DFT results

Compound	System	Theory	Remark	Defect level (0/-1) above E_V of a-In2O3 [eV]
interstitial H atom in the vicinity of the a-HfO2/a-In2O3 interface	0.5 Å from interface 2 in a-HfO2, bonded to 1 O for q = +1 and to 2 In for q = -1	TASK	one site in one model; a metastable level in HSE06; its depth differs with its charge; the same calculation in HSE06 missed its lab check	0.79